rev-vdW-DF2 gives an adlayer of SiCl on Rh(211) (1.07 nm² cell) (remark: the surface itself rearranges; at best metastable in rev-vdW-DF2; a forced packing, past saturation) a mean formation energy per adsorbate at 13.1 per nm², referenced to SiH₄(g), HCl(g) and H₂(g) of -1.93 eV.